First-principles data

A substitutional Fe impurity at the Cu site (site 4 of 5) in CoCu₇ (P2/m, No. 10) (1 out of 28) was studied in r²SCAN, where its density of states within about 0.4 eV of the Fermi level equals 0.415 states/eV per atom, its spin polarisation near the Fermi level equals -33.17 %, its net spin moment of the cell equals 10.16 μB and its largest spin moment on one atom equals 3.089 μB.
Within SevenNet-l3i5 (machine-learned potential), a substitutional Rh impurity at the Cd site in chalcopyrite cadmium germanium phosphide (1 out of 8) is found to have a substitution energy of 0.03 eV.